Computed values

PBEsol run on MgGaInSe2Te2 in C2 finished: theoretical band-gap energy = 1.08 eV
GW (G₀W₀@HSE06) run on TaIrSi in F-43m, No. 216, (001) biaxial strain, ε = -1.5% finished: theoretical band-gap energy = 1.09 eV
HSE06 run on ZnTe in P6₄22, No. 181 finished: theoretical band-gap energy = 1.28 eV [observed: ZnTe (zincblende, F-43m): band gap 2.3 eV]
r2SCAN run on LiInTe2 in P-3m1, -1.5% uniaxial strain along [11-20] finished: theoretical band-gap energy = 0.40 eV [observed: unstrained LiInTe2 (chalcopyrite, I-42d): band gap 1.46 eV]
HSEsol+SOC run on Ba₂SrCa₇Mg₂ in I4mm, No. 107 finished: theoretical band-gap energy = 0.00 eV
HSE06 run on Sn₃NbGa₂N₂ in P3m1, No. 156 finished: theoretical band-gap energy = 0.00 eV
N12 run on PdIn₃Zn₄ in P4/mmm, No. 123 finished: theoretical band-gap energy = 0.00 eV
HSE12 run on BaCdAu₂Ga in I-4m2, No. 119 finished: theoretical band-gap energy = 0.00 eV
DD-r²SCANH run on Ga₂O₃ in Pbcn, No. 60, (100) biaxial strain, ε = +2% finished: theoretical band-gap energy = 5.10 eV [observed: unstrained Ga2O3 (C2/m): band gap 4.9 eV (direct)]
r2SCAN run on Ca2CN2O in R-3m finished: theoretical band-gap energy = 4.06 eV
HISS run on Ni4Mg3In5 in P-43m, on the lattice of Pt4Mg3In5 finished: theoretical band-gap energy = 0.00 eV
HSE06 run on Mg2CdHgZnTe5 in Cm finished: theoretical band-gap energy = 1.91 eV
HSE06 run on Ba2ZnSeO6 in Fm-3m, +2.4% biaxial strain in the (001) plane, other dimensions held finished: theoretical band-gap energy = 1.13 eV
HSE12s run on Pt2Mo-type VNi₂, (010) biaxial strain, ε = -0.8% finished: theoretical band-gap energy = 0.00 eV
MS0 run on GaBNAs in P-6m2, No. 187 finished: theoretical band-gap energy = 0.44 eV
MS2 run on MgSc2Se in R-3m finished: theoretical band-gap energy = 0.00 eV